DFT results

- MnP2O7 in P63/m, no. 176: r²SCAN+U ⟨q_Bader⟩(Mn) 2.17 e, ⟨q_Bader⟩(P) 3.91 e, ⟨q_Bader⟩(O) -1.43 e